Calculated properties

Compound; Space group; Functional; Crystallographic density Dx [g/cm³]; avg. NN distance rNN [Å]; Unit-cell parameter a [Å]; Lattice parameter b [Å]; Unit-cell parameter c [Å]; β (conventional cell) [deg]
monoclinic Pt3TiS3TeSe4; Cm; r2SCAN+D3(BJ); 7.607; 2.446; 23.17; 3.642; 6.194; 101.6